Crystal & Symmetry & Case & Functional & Remark & Result & expt. \\
\hline
Pb$_{3}$ZrRu$_{2}$O$_{9}$ & Cmmm, orthorhombic & - & DFT-HSE06 & - & maximum local spin moment 1.117 μB & - \\
TiO$_{2}$-II & - & under biaxial strain of -1.5% in the (001) plane, other dimensions fixed & HSEsol & - & calculated smallest direct gap 4.163 eV & unstrained TiO2 (anatase, I41/amd): smallest direct gap 3.5 eV \\
ZrTi$_{6}$PtSi$_{8}$ & Pm, monoclinic & 7.5 GPa & DFT-PBEsol & - & mean density of states in a window of roughly ±0.4 eV centred on E$_{F}$ 0.487 states/eV per atom & - \\
Al2 Lu1 O6 Y1 & P-3m1 & - & DFT-PBEsol & without LO-TO splitting & highest Γ-point phonon frequency 842 1/cm & - \\
Cr$_{3}$Co$_{3}$Bi$_{2}$ & P$\bar{6}$m2, hexagonal & - & DFT-PBEsol & - & net spin moment 0.35 μ_B/atom & - \\
C14 Laves phase ThMn2 & P63/mmc & +1.5% shear strain between [0001] and [1-100] & DFT-PBEsol & - & net spin moment 0.93 μ_B/atom & - \\
AgLaI$_{4}$ & Pmc2$_{1}$, orthorhombic & - & HSE06@PBE & - & calculated smallest direct gap 3.242 eV & - \\
MgSnO2 & P-6m2 & on the lattice of MgZnO2 & DFT-HSE06 & - & calculated band gap E$_{g}$ 0.00 eV & - \\